cuprite-type silver(I) oxide, (111)-oriented surface, 10.9 Å thick film
functional: PBEsol
ionization potential: 5.0 eV

Cd2Zn2S3Se (P3m1), substitutional Br impurity at the S site (site 2 of 3), substitution level 1/12
functional: r²SCAN
substitution energy: 1.4 eV

cassiterite (tin dioxide), neutral vacancy on the Sn sublattice, O-rich environment, 24 atoms per supercell
functional: PBEsol
formation energy: 7.3 eV

Fe3Ni2 (C2/m), neutral vacancy on the Ni sublattice, simulation box of 30 atoms
functional: PBE
density of states within about 0.4 eV of the Fermi level: 0.950 states/eV per atom
spin polarisation near the Fermi level: -40.77 %
net spin moment of the cell: 53.69 μB
largest spin moment on one atom: 2.681 μB

Ti2HfCN2 (I4/mmm), Sn substituting for Ti, 1 in 10
functional: PW91
density of states within about 0.4 eV of the Fermi level: 0.346 states/eV per atom

Ga2AlPSb2 (P3m1), neutral vacancy on the Sb sublattice (next to 4 Ga), simulation box of 24 atoms
functional: PBE
density of states within about 0.4 eV of the Fermi level: 0.161 states/eV per atom

germanium nitride (I-43d), neutral interstitial Ge, N-rich environment, 28 atoms per supercell
functional: PBE
formation energy: 7.3 eV

Ti3SeS2 (Cm), substitutional Sn impurity at the Ti site (next to 3 S and 3 Se), substitution level 1/18
functional: PBEsol
density of states within about 0.4 eV of the Fermi level: 0.393 states/eV per atom